formula; symmetry; case; method; remark; result; measured
TiNi2Al; Fm-3m; neutral Al-on-Ni antisite, 32-atom cell, from the pure elements; PBE; -; E_f 0.87 eV; -
ordered W0.5Mo0.5Ge0.5Si1.5; Pm; -; PBEsol; -; mean nearest-neighbour (NN) distance of molybdenum for a coordination number of 10 2.630 Å; -
Mo7RuN8; P-3m1; -; PBE; -; DOS near EF (about ±0.4 eV) 0.488 states/eV per atom; -
TiNb7N8; Pmm2; neutral N vacancy (site 1 of 4), 32-site supercell, all Δμ = 0 relative to the elemental phases; PET-MAD-S 1.6 (machine-learned potential); -; E_f 2.34 eV; -
rutile germanium oxide; P42/mnm; (100) surface, thickness t = 4.5 Å; PBEsol+D3(BJ); doubtful: it includes the strain energy of another functional's geometry; γ_surf 1.36 J/m²; -
WCrSi4; C2/m; (110) surface, thickness t = 11.6 Å; PBEsol; doubtful; DOS near EF (about ±0.2 eV) 0.519 states/eV per atom; -
InAlN2; I-42d; (110) surface, 5.0 Å film; PBE; -; electron affinity 4.28 eV; -
ordered InAs0.5Sb0.5; P3m1; neutral In vacancy (next to 3 As and 1 Sb), biaxially strained by +1% in the (0001) plane, supercell of 36 atoms, pure-element chemical potentials; MACE-MPA-0+D3(BJ) (machine-learned potential); -; E_f 1.83 eV; -
tungstenite (tungsten disulphide); P63/mmc; substitutional Fe on the W site, 1-in-8 replacement; PBE; -; computed gap between the highest occupied and lowest unoccupied levels 0.000 eV; -
FeCo3; P-6m2; -; PBEsol; -; "DOS near EF (about ±0.2 eV) 1.106 states/eV per atom; mean Fermi speed 2.606 10⁵ m/s; electron spin polarization in an energy window around EF -30.62 %; maximum site-projected spin moment 2.095 μB"; -
WSeTe; P63mc; free-standing 2D crystal, 3L; HSE06; doubtful; electron affinity 5.08 eV; -
ordered Si1.5Ge0.5C; I-4m2; -; PBE; -; "lattice parameter along the a axis 3.282 Å; unit cell dimension c 14.92 Å; ρ 3.739 g/cm³; average nearest-neighbor distance 2.002 Å; minimum nearest-neighbour distance 1.933 Å"; -
TiNbO4; I-4m2; (100) surface, thickness t = 7.8 Å; LDA; doubtful: it includes the strain energy of another functional's geometry; γ_surf 0.84 J/m²; -
FeCoNi; Imm2; (010) surface, thickness t = 5.3 Å; PBEsol; -; net magnetization 1.76 Bohr magnetons per atom; -
GaAlP2; P-4m2; neutral Ga vacancy, 32-atom cell, from the pure elements; SevenNet-l3i5+D3(BJ) (machine-learned potential); -; E_f 3.24 eV; -
Co3AlFe2; P-3m1; -; PBE; -; "DOS near EF (about ±0.4 eV) 0.511 states/eV per atom; electron spin polarization in an energy window around EF -23.12 %; maximum site-projected spin moment 2.744 μB"; -
ordered YTa0.5Nb0.5O4; P1; -; LAK; doubtful: it includes the strain energy of another functional's geometry; energy of mixing ΔE_mix (reference states: YNbO4 and YTaO4, both in space group P21) 1.096 meV per atom; -
ordered Ti2Ta0.5Nb0.5Ru3; Amm2; -; PET-OMAD-S (machine-learned potential); -; volume 14.6 Å3/atom; -
ilmenite NaSbO3; R-3; (11-20) surface, 10.7 Å film; optB88-vdW; -; E_vac − E_VBM 7.30 eV; -
CuPt-ordered Ga0.5Al0.5As; R3m; (11-20) surface, thickness t = 10.0 Å; PW91; -; computed Eg 0.79 eV; -
L12 Fe3Pd; Pm-3m; (111) surface, thickness t = 6.5 Å; PBEsol; -; net magnetization 2.26 Bohr magnetons per atom; -
LaY; P63/mmc; (10-10) surface, thickness t = 9.6 Å; PBE; -; work function φ 3.18 eV; -
HfO2; Pca21; (100) surface, 10.4 Å film; SevenNet-l3i5 (machine-learned potential); doubtful: the cells may differ in a second way, such as a distortion that only some of them made, so their differences needn't come from the stated change; γ_surf 1.09 J/m²; -
InGa4AlN6; P3m1; neutral N vacancy (site 4 of 6), 36-site supercell, all Δμ = 0 relative to the elemental phases; PBEsol; -; E_f 3.83 eV; -
B2NP; R3m; (11-20) surface, thickness t = 8.7 Å; PBEsol; doubtful: it includes the strain energy of another functional's geometry; γ_surf 0.64 J/m²; -
cubic perovskite potassium magnesium trifluoride; -; substitutional Rb on the K site, 1-in-7 replacement; PET-OMat-S+D3(BJ) (machine-learned potential); -; substitution energy 0.20 eV; -
In2Ga6P6SbAs; P1; -; MACE-MPA-0 (machine-learned potential); -; E_form -0.33 eV atom⁻¹; -
ThCr2Si2-type SrCo2P2; -; (101) surface, thickness t = 7.1 Å; MACE-MPA-0 (machine-learned potential); -; γ_surf 1.21 J/m²; -
AlTaCSi; R3m; (11-20) surface, thickness t = 7.6 Å; r2SCAN; -; work function φ 4.13 eV; -
A-type yttrium(III) oxide; P-3m1; -; r2SCAN; -; "lattice parameter along the a axis 3.656 Å; unit cell dimension c 5.847 Å; ρ 5.542 g/cm³; average nearest-neighbor distance 2.270 Å; minimum nearest-neighbour distance 2.197 Å"; Y2O3 (cubic, Mn2O3 type, Ia-3): density 5.01 g/cm³ (X-ray cell dimensions)
hafnium orthosilicate (HfSiO4); Cmmm; (010) surface, thickness t = 6.6 Å; HSE06@PBE; -; electron affinity 4.62 eV; -
YScN2; Pmmn; neutral O in an interstitial position, 32-site supercell, all Δμ = 0 relative to the elemental phases; r2SCAN; -; E_f 0.07 eV; -